Relaxed structures from a DFT study of Si on Ge's site in GeO2 (P3121)

They can include metastable forms, forms that only their symmetry keeps from distorting, and reference structures, such as a clean host or a free molecule. Many lattices were held, and may come from another functional. Learned potentials proposed many of the starting structures, and made any amorphous part.

A supercell with the defect (23 Ge, 48 O and 1 Si atoms), relaxed in r2SCAN:
72
Lattice="0 -8.6383 -5.6746 0 8.6383 -5.6746 9.9746 0 5.6746" pbc="T T T"
Ge 2.282 0.01 -9.435
O 1.241 -1.302 -8.942
O 0.745 -3.92 -8.07
O 3.282 0.412 -8.051
Ge 1.377 -2.374 -7.564
Ge 3.874 1.97 -7.525
O 3.033 -2.614 -7.065
O 0.514 1.695 -7.053
O 5.503 1.778 -6.944
O 0.543 -1.708 -6.173
O 5.526 -1.723 -6.195
O 2.99 2.637 -6.169
O 0.545 6.907 -6.169
Ge 1.356 -6.266 -5.66
Ge 3.872 -1.945 -5.681
Ge 1.343 2.37 -5.664
Si 6.341 2.361 -5.674
O 0.731 -4.712 -5.169
O 3.25 -0.394 -5.167
O 8.26 -0.394 -5.183
O 5.763 3.79 -5.164
O 0.701 3.91 -5.157
O 6.249 1.34 -4.407
O 1.243 -7.317 -4.264
O 3.711 -3.002 -4.292
O 8.678 -3.002 -4.281
O 1.204 1.305 -4.28
O 3.754 5.596 -4.323
Ge 4.753 -4.306 -3.779
Ge 2.242 -0.008 -3.785
Ge 7.236 0.03 -3.828
Ge 4.773 4.277 -3.809
O 3.738 -5.623 -3.25
O 1.212 -1.323 -3.278
O 6.192 -1.27 -3.304
O 3.71 2.997 -3.278
O 8.692 3.02 -3.273
O 0.759 -3.927 -2.397
O 5.762 -3.89 -2.412
O 3.225 0.39 -2.389
O 8.2 0.419 -2.419
O 5.77 4.693 -2.428
Ge 8.791 -6.691 -1.854
Ge 1.384 -2.378 -1.889
Ge 6.376 -2.333 -1.92
Ge 3.852 1.941 -1.889
Ge 8.841 1.953 -1.892
Ge 6.368 6.249 -1.908
O 3.043 -2.598 -1.394
O 8.028 -2.576 -1.407
O 5.508 1.702 -1.388
O 8.022 6.021 -1.393
O 0.466 1.707 -1.339
O 7.872 -6.072 -0.503
O 5.54 -1.694 -0.518
O 3.003 2.61 -0.511
O 8.003 2.607 -0.499
Ge 3.89 -1.945 -0.005
Ge 8.858 -1.934 -0.004
Ge 6.348 2.368 0
Ge 8.859 6.683 -0.002
O 3.273 -0.401 0.528
O 8.238 -0.382 0.503
O 5.725 3.922 0.496
O 8.69 -2.996 1.381
O 6.194 1.313 1.393
Ge 9.723 -4.306 1.897
Ge 7.232 -0.003 1.887
Ge 9.698 4.318 1.913
O 6.205 -1.326 2.382
O 8.655 3.024 2.444
O 8.21 0.392 3.282

A supercell with the defect (23 Ge, 48 O and 1 Si atoms), relaxed in HSE06:
72
Lattice="0 -8.6383 -5.6746 0 8.6383 -5.6746 9.9746 0 5.6746" pbc="T T T"
Ge 2.288 0.005 -9.437
O 1.258 -1.294 -8.925
O 0.744 -3.899 -8.085
O 3.282 0.425 -8.068
Ge 1.369 -2.369 -7.563
Ge 3.87 1.967 -7.528
O 3.007 -2.61 -7.047
O 0.49 1.703 -7.041
O 5.484 1.776 -6.934
O 0.518 -1.719 -6.19
O 5.501 -1.744 -6.208
O 2.971 2.618 -6.191
O 0.52 6.899 -6.187
Ge 1.35 -6.277 -5.66
Ge 3.864 -1.963 -5.678
Si 6.336 2.347 -5.674
Ge 1.34 2.357 -5.669
O 3.251 -0.426 -5.152
O 8.256 -0.425 -5.166
O 0.735 -4.739 -5.149
O 5.766 3.768 -5.148
O 0.708 3.882 -5.14
O 6.26 1.318 -4.419
O 1.262 -7.335 -4.282
O 3.724 -3.026 -4.307
O 8.698 -3.023 -4.301
O 1.224 1.286 -4.303
O 3.773 5.577 -4.341
Ge 4.758 -4.316 -3.78
Ge 2.251 -0.011 -3.788
Ge 7.241 0.022 -3.828
Ge 4.782 4.273 -3.809
O 1.23 -1.311 -3.263
O 6.209 -1.265 -3.287
O 3.728 3.008 -3.263
O 8.708 3.03 -3.257
O 3.757 -5.622 -3.237
O 0.752 -3.903 -2.411
O 5.758 -3.874 -2.429
O 3.226 0.411 -2.409
O 8.2 0.439 -2.437
O 5.769 4.712 -2.443
Ge 8.787 -6.687 -1.856
Ge 1.374 -2.37 -1.889
Ge 6.367 -2.333 -1.92
Ge 3.845 1.947 -1.891
Ge 8.833 1.958 -1.894
Ge 6.36 6.252 -1.906
O 3.016 -2.591 -1.378
O 8.003 -2.57 -1.394
O 5.483 1.71 -1.372
O 7.998 6.028 -1.378
O 0.444 1.714 -1.322
O 7.856 -6.083 -0.52
O 5.513 -1.711 -0.536
O 2.979 2.596 -0.531
O 7.978 2.591 -0.517
Ge 3.881 -1.959 -0.006
Ge 8.85 -1.945 -0.007
Ge 6.34 2.356 0
Ge 8.852 6.67 -0.003
O 3.272 -0.43 0.543
O 8.232 -0.412 0.518
O 5.725 3.893 0.513
O 8.706 -3.014 1.36
O 6.209 1.294 1.374
Ge 9.729 -4.309 1.897
Ge 7.236 -0.007 1.887
Ge 9.71 4.312 1.911
O 6.22 -1.315 2.403
O 8.677 3.032 2.459
O 8.212 0.413 3.262

A supercell with the defect (23 Ge, 48 O and 1 Si atoms), relaxed in PBEsol:
72
Lattice="0 -8.6383 -5.6746 0 8.6383 -5.6746 9.9746 0 5.6746" pbc="T T T"
Ge 2.283 0.012 -9.437
O 1.232 -1.304 -8.952
O 0.747 -3.926 -8.057
O 3.284 0.402 -8.043
Ge 1.377 -2.368 -7.562
Ge 3.873 1.971 -7.529
O 3.04 -2.617 -7.072
O 0.521 1.694 -7.063
O 5.511 1.776 -6.957
O 0.551 -1.696 -6.163
O 5.535 -1.718 -6.181
O 3 2.645 -6.163
O 0.553 6.917 -6.159
Ge 1.356 -6.265 -5.66
Ge 3.872 -1.946 -5.677
Ge 1.346 2.372 -5.666
Si 6.345 2.362 -5.675
O 0.733 -4.701 -5.178
O 3.255 -0.383 -5.176
O 8.263 -0.386 -5.19
O 5.765 3.804 -5.17
O 0.71 3.924 -5.166
O 6.244 1.342 -4.397
O 1.233 -7.312 -4.255
O 3.7 -2.998 -4.28
O 8.673 -2.999 -4.273
O 1.199 1.312 -4.272
O 3.742 5.601 -4.311
Ge 4.753 -4.306 -3.778
Ge 2.247 -0.004 -3.786
Ge 7.24 0.028 -3.825
Ge 4.775 4.282 -3.806
O 3.728 -5.629 -3.263
O 1.206 -1.321 -3.288
O 6.184 -1.274 -3.31
O 3.701 2.998 -3.286
O 8.683 3.021 -3.281
O 0.76 -3.931 -2.387
O 5.761 -3.899 -2.401
O 3.229 0.386 -2.379
O 8.204 0.412 -2.408
O 5.772 4.686 -2.416
Ge 8.798 -6.688 -1.857
Ge 1.383 -2.371 -1.889
Ge 6.375 -2.333 -1.918
Ge 3.852 1.948 -1.888
Ge 8.84 1.959 -1.891
Ge 6.368 6.253 -1.905
O 3.05 -2.601 -1.404
O 8.037 -2.58 -1.417
O 0.481 1.702 -1.351
O 5.516 1.702 -1.397
O 8.03 6.017 -1.403
O 7.887 -6.063 -0.497
O 5.547 -1.691 -0.505
O 3.012 2.619 -0.499
O 8.01 2.615 -0.487
Ge 3.888 -1.946 -0.003
Ge 8.858 -1.931 -0.005
Ge 6.346 2.37 0.002
Ge 8.86 6.682 -0.002
O 3.274 -0.389 0.517
O 8.235 -0.37 0.492
O 5.727 3.935 0.487
O 8.682 -2.989 1.389
O 6.184 1.32 1.404
Ge 9.725 -4.302 1.898
Ge 7.232 0 1.887
Ge 9.706 4.32 1.913
O 6.195 -1.325 2.377
O 8.652 3.021 2.431
O 8.216 0.385 3.29

A supercell with the defect (23 Ge, 48 O and 1 Si atoms), relaxed in RPBE:
72
Lattice="0 -8.6383 -5.6746 0 8.6383 -5.6746 9.9746 0 5.6746" pbc="T T T"
Ge 2.274 0.018 -9.434
O 1.207 -1.307 -8.962
O 0.762 -3.953 -8.048
O 3.297 0.379 -8.03
Ge 1.387 -2.376 -7.562
Ge 3.886 1.966 -7.527
O 3.068 -2.627 -7.085
O 0.548 1.674 -7.069
O 5.542 1.768 -6.966
O 0.575 -1.673 -6.153
O 5.561 -1.69 -6.169
O 3.026 2.672 -6.151
O 0.578 6.943 -6.147
Ge 1.366 -6.248 -5.659
Ge 3.881 -1.925 -5.677
Ge 1.357 2.389 -5.664
Si 6.354 2.38 -5.674
O 0.737 -4.668 -5.192
O 8.273 -0.351 -5.196
O 3.264 -0.345 -5.182
O 5.774 3.835 -5.188
O 0.719 3.959 -5.179
O 6.221 1.365 -4.386
O 3.67 -2.984 -4.272
O 8.648 -2.985 -4.261
O 1.173 1.331 -4.255
O 3.713 5.612 -4.3
O 1.21 -7.296 -4.24
Ge 4.738 -4.3 -3.781
Ge 2.234 0.003 -3.782
Ge 7.227 0.037 -3.823
Ge 4.764 4.284 -3.81
O 3.701 -5.633 -3.274
O 1.176 -1.324 -3.296
O 6.153 -1.271 -3.316
O 3.678 2.99 -3.298
O 8.66 3.013 -3.291
O 0.769 -3.957 -2.378
O 5.769 -3.923 -2.393
O 3.234 0.361 -2.362
O 8.212 0.387 -2.394
O 5.78 4.662 -2.408
Ge 8.805 -6.696 -1.853
Ge 1.391 -2.379 -1.888
Ge 6.383 -2.34 -1.919
Ge 3.861 1.94 -1.886
Ge 8.851 1.95 -1.888
Ge 6.376 6.246 -1.904
O 3.074 -2.616 -1.415
O 8.06 -2.597 -1.428
O 0.505 1.684 -1.36
O 5.542 1.684 -1.408
O 8.054 6.001 -1.411
O 7.908 -6.041 -0.479
O 5.573 -1.673 -0.491
O 3.037 2.647 -0.488
O 8.035 2.641 -0.474
Ge 3.896 -1.93 -0.002
Ge 8.866 -1.915 -0.005
Ge 6.355 2.387 0.002
Ge 8.869 6.699 0
O 3.285 -0.355 0.508
O 8.244 -0.336 0.483
O 5.732 3.969 0.473
O 8.652 -2.977 1.399
O 6.159 1.337 1.418
Ge 9.712 -4.298 1.898
Ge 7.219 0.005 1.889
Ge 9.696 4.324 1.914
O 6.166 -1.327 2.368
O 8.627 3.017 2.424
O 8.223 0.36 3.302
